Simulation summary

- cubic Na(110) on a cubic SrF₂(111) substrate: r2SCAN+rVV10 (remark: this method failed a lab check: work of separation) W_sep 0.268 J m⁻²
- I-42d AgGaSe2(110) on Fm-3m CaSe(100): r2SCAN+rVV10 W_sep 0.509 J m⁻², shortest distance across the interface 2.54 Å, interface dipole potential 1.44 eV
- cubic RuSi(100) on a cubic NaF(100) substrate: r2SCAN+rVV10 W_sep 0.803 J m⁻², shortest distance across the interface 2.31 Å, interface dipole potential 1.84 eV
- tetragonal CaWO₄(001) on top of cubic LiBr(100): r2SCAN+rVV10 with HSE06 band edges valence band offset E_v(CaWO₄) − E_v(LiBr) -1.44 eV, conduction band offset E_c(CaWO₄) − E_c(LiBr) -1.99 eV